Computed values

Formula  System  Functional  Remark  min. E$_{seg}$, E(most stable segregation site) − E(most stable site in bulk Rh) [eV]
Mo at the Σ5 [001] symmetric tilt grain boundary with (210) boundary plane in fcc Rh  1.24 solute atoms per nm²  GGA-PBEsol  the same calculation in r2SCAN missed its lab check  -0.05